DFT results

Compound, Space group, Case, Functional, Remark, Result
rhombohedral BaTa2O3(AsO4)2, R-3m, conduction electrons, HSE06 + spin-orbit coupling, -, absolute Seebeck coefficient S(T = 300 K) at doping level N = 1e+18 cm⁻³ -511 uV/K; absolute Seebeck coefficient S(T = 300 K) at doping level N = 1e+19 cm⁻³ -312 uV/K; absolute Seebeck coefficient S(T = 300 K) at doping level N = 1e+20 cm⁻³ -119 uV/K; absolute Seebeck coefficient S(T = 300 K) at doping level N = 1e+21 cm⁻³ -45 uV/K
lanarkite (monobasic lead sulfate), -, conduction electrons, r2SCAN + spin-orbit coupling, -, absolute Seebeck coefficient S(T = 300 K) at doping level N = 1e+18 cm⁻³ -462 uV/K; absolute Seebeck coefficient S(T = 300 K) at doping level N = 1e+19 cm⁻³ -267 uV/K; absolute Seebeck coefficient S(T = 300 K) at doping level N = 1e+20 cm⁻³ -102 uV/K; absolute Seebeck coefficient S(T = 300 K) at doping level N = 1e+21 cm⁻³ -23 uV/K
tetragonal TmBi2O4Cl, P4/mmm, hole carriers, r2SCAN + spin-orbit coupling, -, absolute Seebeck coefficient S(T = 300 K) at doping level N = 1e+18 cm⁻³ 577 uV/K; absolute Seebeck coefficient S(T = 300 K) at doping level N = 1e+19 cm⁻³ 380 uV/K; absolute Seebeck coefficient S(T = 300 K) at doping level N = 1e+20 cm⁻³ 193 uV/K; absolute Seebeck coefficient S(T = 300 K) at doping level N = 1e+21 cm⁻³ 80 uV/K
orthorhombic Ag2ZnScF7, Imm2, hole carriers, r2SCAN + spin-orbit coupling, "The holes are so heavy that they may hop rather than move in bands, which the calculation assumes", absolute Seebeck coefficient S(T = 300 K) at doping level N = 1e+18 cm⁻³ 787 uV/K; absolute Seebeck coefficient S(T = 300 K) at doping level N = 1e+19 cm⁻³ 588 uV/K; absolute Seebeck coefficient S(T = 300 K) at doping level N = 1e+20 cm⁻³ 390 uV/K; absolute Seebeck coefficient S(T = 300 K) at doping level N = 1e+21 cm⁻³ 192 uV/K
orthorhombic BiSbS3, Pnma, hole carriers, HSE06 + spin-orbit coupling, -, absolute Seebeck coefficient S(T = 300 K) at doping level N = 1e+18 cm⁻³ 648 uV/K; absolute Seebeck coefficient S(T = 300 K) at doping level N = 1e+19 cm⁻³ 450 uV/K; absolute Seebeck coefficient S(T = 300 K) at doping level N = 1e+20 cm⁻³ 253 uV/K; absolute Seebeck coefficient S(T = 300 K) at doping level N = 1e+21 cm⁻³ 81 uV/K
Li14P2O3N6, P-3, holes, r2SCAN + spin-orbit coupling, -, absolute Seebeck coefficient S(T = 300 K) at doping level N = 1e+18 cm⁻³ 791 uV/K; absolute Seebeck coefficient S(T = 300 K) at doping level N = 1e+19 cm⁻³ 593 uV/K; absolute Seebeck coefficient S(T = 300 K) at doping level N = 1e+20 cm⁻³ 395 uV/K; absolute Seebeck coefficient S(T = 300 K) at doping level N = 1e+21 cm⁻³ 199 uV/K
orthorhombic Na2AuSb, Cmcm, conduction electrons, HSE06 + spin-orbit coupling, -, absolute Seebeck coefficient S(T = 300 K) at doping level N = 1e+18 cm⁻³ -383 uV/K; absolute Seebeck coefficient S(T = 300 K) at doping level N = 1e+19 cm⁻³ -198 uV/K; absolute Seebeck coefficient S(T = 300 K) at doping level N = 1e+20 cm⁻³ -68 uV/K
hexagonal BaNb4O11, P6_322, conduction electrons, HSE06 + spin-orbit coupling, -, absolute Seebeck coefficient S(T = 300 K) at doping level N = 1e+18 cm⁻³ -635 uV/K; absolute Seebeck coefficient S(T = 300 K) at doping level N = 1e+19 cm⁻³ -438 uV/K; absolute Seebeck coefficient S(T = 300 K) at doping level N = 1e+20 cm⁻³ -253 uV/K; absolute Seebeck coefficient S(T = 300 K) at doping level N = 1e+21 cm⁻³ -117 uV/K
trigonal zinc(II) sulfide, P3m1, hole carriers, HSE06 + spin-orbit coupling, -, absolute Seebeck coefficient S(T = 300 K) at doping level N = 1e+18 cm⁻³ 540 uV/K; absolute Seebeck coefficient S(T = 300 K) at doping level N = 1e+19 cm⁻³ 344 uV/K; absolute Seebeck coefficient S(T = 300 K) at doping level N = 1e+20 cm⁻³ 174 uV/K; absolute Seebeck coefficient S(T = 300 K) at doping level N = 1e+21 cm⁻³ 65 uV/K
orthorhombic In4As3P, Pmm2, conduction electrons, HSE06 + spin-orbit coupling, -, absolute Seebeck coefficient S(T = 300 K) at doping level N = 1e+18 cm⁻³ -120 uV/K; absolute Seebeck coefficient S(T = 300 K) at doping level N = 1e+19 cm⁻³ -38 uV/K
tetragonal Ti2NiRuSb2, I-42d, hole carriers, HSE06 + spin-orbit coupling, -, absolute Seebeck coefficient S(T = 300 K) at doping level N = 1e+18 cm⁻³ 542 uV/K; absolute Seebeck coefficient S(T = 300 K) at doping level N = 1e+19 cm⁻³ 351 uV/K; absolute Seebeck coefficient S(T = 300 K) at doping level N = 1e+20 cm⁻³ 191 uV/K; absolute Seebeck coefficient S(T = 300 K) at doping level N = 1e+21 cm⁻³ 76 uV/K
monoclinic silver(I) telluride, -, conduction electrons, r2SCAN + spin-orbit coupling, "The undoped crystal's own electrons and holes change the coefficient by 10 μV/K or more up to 10¹⁹ per cm³ at 300 K, up to 10¹⁹ at 600 K and up to 10²⁰ at 900 K, and the second set's often at heavier doping and lower temperature too. Those values, of which some even have their sign reversed, hang on the overlap, and on giving electrons and holes the same relaxation time. r2SCAN can close a real gap. HSE06 gives these bands a gap of 0.03 eV", absolute Seebeck coefficient S(T = 300 K) at doping level N = 1e+18 cm⁻³ -2 uV/K; absolute Seebeck coefficient S(T = 300 K) at doping level N = 1e+19 cm⁻³ -32 uV/K; absolute Seebeck coefficient S(T = 300 K) at doping level N = 1e+20 cm⁻³ -23 uV/K
monoclinic Bi5CuS8, C2, conduction electrons, r2SCAN + spin-orbit coupling, "The undoped crystal's own electrons and holes change the coefficient by 10 μV/K or more up to 10¹⁹ per cm³ at 300 K, up to 10²⁰ at 600 K and up to 10²⁰ at 900 K, and the second set's often at heavier doping and lower temperature too. Those values hang on the overlap, and on giving electrons and holes the same relaxation time. r2SCAN can close a real gap. HSE06 gives these bands a gap of 0.32 eV", absolute Seebeck coefficient S(T = 300 K) at doping level N = 1e+18 cm⁻³ -27 uV/K; absolute Seebeck coefficient S(T = 300 K) at doping level N = 1e+19 cm⁻³ -53 uV/K; absolute Seebeck coefficient S(T = 300 K) at doping level N = 1e+20 cm⁻³ -61 uV/K
CuAu-I InAlAs2, -, hole carriers, HSE06 + spin-orbit coupling, -, absolute Seebeck coefficient S(T = 300 K) at doping level N = 1e+18 cm⁻³ 368 uV/K; absolute Seebeck coefficient S(T = 300 K) at doping level N = 1e+19 cm⁻³ 208 uV/K; absolute Seebeck coefficient S(T = 300 K) at doping level N = 1e+20 cm⁻³ 108 uV/K; absolute Seebeck coefficient S(T = 300 K) at doping level N = 1e+21 cm⁻³ 40 uV/K
monoclinic Sn3S4, C2/m, conduction electrons, HSE06 + spin-orbit coupling, -, absolute Seebeck coefficient S(T = 300 K) at doping level N = 1e+18 cm⁻³ -346 uV/K; absolute Seebeck coefficient S(T = 300 K) at doping level N = 1e+19 cm⁻³ -157 uV/K; absolute Seebeck coefficient S(T = 300 K) at doping level N = 1e+20 cm⁻³ -45 uV/K; absolute Seebeck coefficient S(T = 300 K) at doping level N = 1e+21 cm⁻³ -51 uV/K
monoclinic Mg3Te2Se, Cc, conduction electrons, r2SCAN + spin-orbit coupling, -, absolute Seebeck coefficient S(T = 300 K) at doping level N = 1e+18 cm⁻³ -291 uV/K; absolute Seebeck coefficient S(T = 300 K) at doping level N = 1e+19 cm⁻³ -121 uV/K; absolute Seebeck coefficient S(T = 300 K) at doping level N = 1e+20 cm⁻³ -78 uV/K